First-principles data

With GGA-PBEsol, we obtain for AgPt4Pd4 in I4/mmm an elastic tensor component C33 of 290.4 GPa, an elastic tensor component C44 of 101.5 GPa, a highest Gamma-point phonon wavenumber of the calculated cell of 198.3 cm-1, an energy relative to the composition-weighted average of Pt8Ag and Pd8Ag in their I4/mmm forms of -24.87 meV per atom, a Poisson's ratio (Voigt–Reuss–Hill average) of 0.357 and a polycrystalline longitudinal elastic wave velocity v_l of 4.471 km/s.
With GGA-PBEsol, we obtain for RhRuBa2Si2 in P-4m2 an elastic tensor component C33 of 9.41 GPa, an elastic tensor component C44 of 9.43 GPa, a Poisson's ratio (Voigt–Reuss–Hill average) of 0.193, a polycrystalline longitudinal elastic wave velocity v_l of 3.063 km/s, a polycrystalline shear wave velocity of 1.890 km/s and a Debye characteristic temperature from elastic data of 209.5 K.
With GGA-PBEsol, we obtain for NaRb5O2Te in P4/mmm an elastic tensor component C33 of 28.85 GPa, an elastic tensor component C44 of 5.21 GPa, a Poisson's ratio (Voigt–Reuss–Hill average) of 0.328, a polycrystalline longitudinal elastic wave velocity v_l of 2.965 km/s, a polycrystalline shear wave velocity of 1.500 km/s and a Debye characteristic temperature from elastic data of 153.5 K.
Calculations on AlInBaTe4 in P4/nbm with GGA-PBEsol yield an elastic tensor component C33 of 52.97 GPa, an elastic tensor component C44 of 11.39 GPa, a Poisson's ratio (Voigt–Reuss–Hill average) of 0.269, a polycrystalline longitudinal elastic wave velocity v_l of 2.753 km/s, a polycrystalline shear wave velocity of 1.548 km/s and a Debye characteristic temperature from elastic data of 155.3 K.
With GGA-PBEsol, we obtain for CuAg9 in P4/mmm an elastic tensor component C33 of 147.8 GPa, an elastic tensor component C44 of 58.10 GPa, a Poisson's ratio (Voigt–Reuss–Hill average) of 0.360, a polycrystalline longitudinal elastic wave velocity v_l of 4.036 km/s, a polycrystalline shear wave velocity of 1.890 km/s and a Debye characteristic temperature from elastic data of 250.8 K.
Calculations on Ta4VC2N3 in P3m1 with GGA-PBEsol yield an elastic tensor component C33 of 847.8 GPa, an elastic tensor component C44 of 180.5 GPa, a Poisson's ratio (Voigt–Reuss–Hill average) of 0.233, a polycrystalline longitudinal elastic wave velocity v_l of 6.808 km/s, a polycrystalline shear wave velocity of 4.018 km/s and a Debye characteristic temperature from elastic data of 605.8 K.
With HISS, we obtain for Al3CoPt2Ti3 in P-62m an elastic tensor component C33 of 263.6 GPa, an elastic tensor component C44 of 111.5 GPa, a Poisson's ratio (Voigt–Reuss–Hill average) of 0.278, a polycrystalline longitudinal elastic wave velocity v_l of 6.118 km/s, a polycrystalline shear wave velocity of 3.396 km/s and a Debye characteristic temperature from elastic data of 458.8 K.
Calculations on In2Mg2NaBa in P-3m1 with HSE yield an elastic tensor component C33 of 42.64 GPa, an elastic tensor component C44 of 12.18 GPa, a Poisson's ratio (Voigt–Reuss–Hill average) of 0.254, a polycrystalline longitudinal elastic wave velocity v_l of 3.519 km/s, a polycrystalline shear wave velocity of 2.021 km/s and a Debye characteristic temperature from elastic data of 213.2 K.
Calculations on RuCuCaGe2 in I-4m2 with HSE yield an elastic tensor component C33 of 151.9 GPa, an elastic tensor component C44 of 58.16 GPa, a Poisson's ratio (Voigt–Reuss–Hill average) of 0.285, a polycrystalline longitudinal elastic wave velocity v_l of 4.995 km/s, a polycrystalline shear wave velocity of 2.739 km/s and a Debye characteristic temperature from elastic data of 349.3 K.
Calculations on Ti2ZrLuP2 in I4mm with GGA-PBEsol yield an elastic tensor component C33 of 278.1 GPa, an elastic tensor component C44 of 95.04 GPa, a Poisson's ratio (Voigt–Reuss–Hill average) of 0.241, a polycrystalline longitudinal elastic wave velocity v_l of 5.963 km/s, a polycrystalline shear wave velocity of 3.482 km/s and a Debye characteristic temperature from elastic data of 451.2 K.
Calculations on Sn7Pd5 in I4mm with HSE yield an elastic tensor component C33 of 137.9 GPa, an elastic tensor component C44 of 27.52 GPa, a Poisson's ratio (Voigt–Reuss–Hill average) of 0.342, a polycrystalline longitudinal elastic wave velocity v_l of 4.009 km/s, a polycrystalline shear wave velocity of 1.965 km/s and a Debye characteristic temperature from elastic data of 238.4 K.
Calculations on ordered Hg0.2Zn0.8S0.8Se0.2 in R3m with GGA-PBEsol yield an elastic tensor component C33 of 137.8 GPa, an elastic tensor component C44 of 22.90 GPa, a Poisson's ratio (Voigt–Reuss–Hill average) of 0.325, a polycrystalline longitudinal elastic wave velocity v_l of 4.484 km/s, a polycrystalline shear wave velocity of 2.281 km/s and a Debye characteristic temperature from elastic data of 276.4 K.
With rVV10, we obtain for Pt2NbS2Se4 in P3m1 an elastic tensor component C33 of 35.61 GPa, an elastic tensor component C44 of 16.77 GPa and a Poisson's ratio (Voigt–Reuss–Hill average) of 0.261.
Calculations on Al2Rh3La in P6/mmm with rev-vdW-DF2 yield an elastic tensor component C33 of 244.1 GPa, an elastic tensor component C44 of 67.96 GPa, a Poisson's ratio (Voigt–Reuss–Hill average) of 0.277, a polycrystalline longitudinal elastic wave velocity v_l of 5.478 km/s, a polycrystalline shear wave velocity of 3.042 km/s and a Debye characteristic temperature from elastic data of 387.2 K.
Calculations on Ti2Hf2C in P-3m1 with HSE yield an elastic tensor component C33 of 251.2 GPa, an elastic tensor component C44 of 74.28 GPa, a Poisson's ratio (Voigt–Reuss–Hill average) of 0.222, a polycrystalline longitudinal elastic wave velocity v_l of 5.280 km/s, a polycrystalline shear wave velocity of 3.157 km/s and a Debye characteristic temperature from elastic data of 404.0 K.
With GGA-PBEsol, we obtain for CuTlTe2 in I-42d an elastic tensor component C33 of 59.96 GPa, an elastic tensor component C44 of 23.33 GPa, a Poisson's ratio (Voigt–Reuss–Hill average) of 0.334, a polycrystalline longitudinal elastic wave velocity v_l of 3.107 km/s, a polycrystalline shear wave velocity of 1.550 km/s and a Debye characteristic temperature from elastic data of 165.5 K.